Q: What does r2SCAN give for Pr₃ScBi₅ [P6₃/mcm, hexagonal]?
A: The density is 9.23 g/cm^3, the energy above the convex hull of competing phases is 42 meV/atom and the density of states at the Fermi energy is 0.29 per eV per atom.

Task: estimate the r2SCAN result for CsAgBr₃ [C2/m, monoclinic].
Answer: density 4.77 g/cm^3, energy above the convex hull of competing phases 51 meV/atom, E_coh 2.56 eV atom⁻¹ and density of states at the Fermi energy 0.15 per eV per atom

Task: estimate the r2SCAN result for Co2S3 [R-3c].
Answer: density 5.10 g/cm^3, energy above the convex hull of competing phases 23 meV/atom and E_coh 4.16 eV atom⁻¹
Experimentally, Co2S3 (phase not stated) has a density of 4.8 g/cm³ (cubic crystals).

Task: estimate the r2SCAN result for Cs₃PaO₄ [Amm2, orthorhombic].
Answer: density 5.95 g/cm^3 and E_coh 5.00 eV atom⁻¹

Q: What does r2SCAN give for Ni₅Ga₃ [Pmm2, orthorhombic]?
A: The density is 9.07 g/cm^3, the energy above the convex hull of competing phases is 61 meV/atom, the E_coh is 4.27 eV atom⁻¹ and the density of states at the Fermi energy is 0.55 per eV per atom.

Task: estimate the PBE result for Lu2NCl3 [C2/c].
Answer: density 5.56 g/cm^3, energy above the convex hull of competing phases 37 meV/atom and E_coh 5.06 eV atom⁻¹

Task: estimate the r2SCAN result for HfPdAl [Pnma].
Answer: density 9.96 g/cm^3, E_coh 5.40 eV atom⁻¹ and density of states at the Fermi energy 0.56 per eV per atom

Q: What does r2SCAN+rVV10 give for chalcostibite copper antimony disulfide?
A: The density is 4.91 g/cm^3 and the E_coh is 3.50 eV atom⁻¹.
Experimentally, CuSbS2 (Pnma) has a density of 4.95 g/cm³ (chalcostibite).

Q: What does r2SCAN give for Cu₇O₈ [Immm, orthorhombic]?
A: The density is 5.21 g/cm^3, the energy above the convex hull of competing phases is 58 meV/atom, the E_coh is 3.99 eV atom⁻¹ and the density of states at the Fermi energy is 0.30 per eV per atom.

Task: estimate the r2SCAN result for LaMnFeS₄ [I222, orthorhombic].
Answer: density 4.07 g/cm^3 and E_coh 4.76 eV atom⁻¹

Q: What does rev-vdW-DF2 give for LiBiO₂ [P4mm, tetragonal]?
A: The density is 7.24 g/cm^3 and the energy above the convex hull of competing phases is 76 meV/atom.

Task: estimate the r2SCAN result for LaOs3Si2 [P6/mmm].
Answer: density 12.51 g/cm^3, energy above the convex hull of competing phases 234 meV/atom, E_coh 6.67 eV atom⁻¹ and density of states at the Fermi energy 0.37 per eV per atom

Task: estimate the r2SCAN+rVV10 result for Cs₄MnSe₄ [Ama2, orthorhombic].
Answer: density 4.31 g/cm^3, energy above the convex hull of competing phases 95 meV/atom and E_coh 3.09 eV atom⁻¹

Task: estimate the r2SCAN result for Ti₃Co₂In₃ [P6̄2m, hexagonal].
Answer: density 7.55 g/cm^3, energy above the convex hull of competing phases 44 meV/atom, E_coh 4.12 eV atom⁻¹ and density of states at the Fermi energy 0.50 per eV per atom

Task: estimate the r2SCAN+rVV10 result for SrLa₂Se₄ [I4̄2d, tetragonal].
Answer: density 5.97 g/cm^3 and E_coh 5.41 eV atom⁻¹

Q: What does r2SCAN give for PdPb₅Bi₄ [I4̄, tetragonal]?
A: The density is 10.55 g/cm^3, the energy above the convex hull of competing phases is 56 meV/atom, the E_coh is 2.75 eV atom⁻¹ and the density of states at the Fermi energy is 0.51 per eV per atom.

Q: What does r2SCAN+rVV10 give for WCl4 [C2/m]?
A: The density is 4.71 g/cm^3, the energy above the convex hull of competing phases is -28 meV/atom and the E_coh is 3.84 eV atom⁻¹.
In experiments on it, the density is 4.624 g/cm³ and the cohesive energy is 3.76 eV per atom (heats of formation).

Q: What does r2SCAN+U give for Sr₂CoTcO₆ [P1̄, triclinic]?
A: The density is 5.82 g/cm^3, the energy above the convex hull of competing phases is -26 meV/atom and the density of states at the Fermi energy is 0.22 per eV per atom.

Q: What does r2SCAN+rVV10 give for Mn₃Rh₄Bi [I4/mmm, tetragonal]?
A: The density is 10.88 g/cm^3, the energy above the convex hull of competing phases is -7 meV/atom, the E_coh is 4.90 eV atom⁻¹ and the density of states at the Fermi energy is 0.25 per eV per atom.

Q: What does r2SCAN give for VMnH₄ [P4/mmm, tetragonal]?
A: The density is 4.52 g/cm^3, the energy above the convex hull of competing phases is -7 meV/atom, the E_coh is 3.04 eV atom⁻¹ and the density of states at the Fermi energy is 0.19 per eV per atom.

Q: What does r2SCAN give for chromium disilicide (CrSi₂) [Fddd, orthorhombic]?
A: The density is 5.18 g/cm^3 and the E_coh is 4.48 eV atom⁻¹.
In the lab, CrSi2 (C40, P6222) shows a density of 4910 kg/m³.

Task: estimate the r2SCAN result for Cs₂CuP [Cmcm, orthorhombic].
Answer: density 4.53 g/cm^3, energy above the convex hull of competing phases -41 meV/atom and E_coh 2.56 eV atom⁻¹

Task: estimate the r2SCAN+U result for Cr₂O₃F [Cmcm, orthorhombic].
Answer: density 4.73 g/cm^3, energy above the convex hull of competing phases 29 meV/atom and density of states at the Fermi energy 0.29 per eV per atom

Task: estimate the r2SCAN result for CaNpAl₄ [F4̄3m, cubic].
Answer: density 5.12 g/cm^3 and E_coh 3.81 eV atom⁻¹